formula & method & remark & result \\
\hline
a-Ge₀.₃₅Sb₀.₃₂S₀.₃₃ & r²SCAN with HSE06's shift & a learned potential made the glass & RI at 1550 nm 4.319 \\
a-Si₀.₅K₀.₃Na₀.₁₁P₀.₀₉O₁.₄₃ & r²SCAN with HSE06's shift & a learned potential made the glass & theoretical E_Tauc 5.98 eV; RI at 633 nm 1.484 \\
a-Si₀.₅K₀.₂₈P₀.₂₂O₁.₆₉ & r²SCAN+rVV10 & a learned potential made the glass & volumetric mass density 2.287 g cm⁻³; Young's modulus of elasticity 34.9 GPa; average cation coordination number 4.84; average bond length 2.108 Å; ΔE_form -2.71 eV/atom \\
amorphous As31Ge19S50 & HSE06 & a learned potential made the glass & theoretical bandgap without tail states 2.46 eV \\
amorphous In11Ag7Se52Te30 & r²SCAN with HSE06's shift & a learned potential made the glass & RI at 1550 nm 4.160 \\
amorphous Si79Zr12Al9 oxynitride with 48% N & r²SCAN & a learned potential made the glass & static dielectric constant 8.42 \\
amorphous Si57B31Al12 oxynitride with 15% N & r²SCAN with HSE06's shift & a learned potential made the glass & theoretical E_Tauc 6.04 eV; RI at 633 nm 1.557 \\
a-Si–C–N (83 at.% Si, 12 at.% C and 5 at.% N, 2.417 g/cm3) & r²SCAN+rVV10 & a learned potential made the glass & Young's modulus of elasticity 137 GPa; average bond length 2.214 Å; ΔE_form 0.169 eV/atom; hydrostatic stress (compression positive) -2.4 GPa \\
a-Zn₀.₅₂Ge₀.₃Ga₀.₁₂Al₀.₀₆O₁.₃₉ & r²SCAN with HSE06's shift & a learned potential made the glass & RI at 633 nm 1.879 \\
amorphous silicon magnesium strontium boron oxynitride (Mg/(Si+Mg+Sr+B) = 0.23, Sr/(Si+Mg+Sr+B) = 0.21, B/(Si+Mg+Sr+B) = 0.06, N/(N+O) = 0.1) & r²SCAN+rVV10 & a learned potential made the glass & volumetric mass density 3.127 g cm⁻³; Young's modulus of elasticity 73.4 GPa; average cation coordination number 4.71; average bond length 2.023 Å; ΔE_form -2.86 eV/atom \\
a-La₀.₅Nb₀.₅O₂ & r²SCAN & a learned potential made the glass & static dielectric constant 23.3 \\
a-Ag₀.₁₅Sb₀.₃₅Se₀.₅ & r²SCAN & a learned potential made the glass & static dielectric constant 28.4 \\
amorphous Ni55Co34Ta11 & r²SCAN & a learned potential made the glass & volumetric mass density 10.41 g cm⁻³; mean coordination 12.2; average bond length 2.526 Å; ΔE_form 0.0311 eV/atom \\
a-Ca₀.₃₈Si₀.₃₂Al₀.₃O₁.₄₇ & r²SCAN+rVV10 & a learned potential made the glass & volumetric mass density 2.843 g cm⁻³; Young's modulus of elasticity 82.7 GPa; average cation coordination number 4.84; average bond length 2.034 Å; ΔE_form -3.23 eV/atom \\
a-Zr₀.₆₂Ta₀.₃₈O₂.₁₉ & r²SCAN & a learned potential made the glass & static dielectric constant 22.1 \\
a-Hf₀.₇₁Y₀.₁₈Zr₀.₁₁O₁.₉₁ & r²SCAN & a learned potential made the glass & static dielectric constant 21.3 \\